DFT results

Ba<sub>3</sub>LaMn<sub>2</sub>O<sub>8</sub> [Amm2, No. 38] by DFT-r2SCAN -> magnetic moment per atom 0.50 μB per atom
MgNiCr<sub>4</sub>O<sub>8</sub> [F-43m, No. 216], (111)-plane biaxial strain: +3.6% by DFT-PBE -> magnetic moment per atom 0.94 μB per atom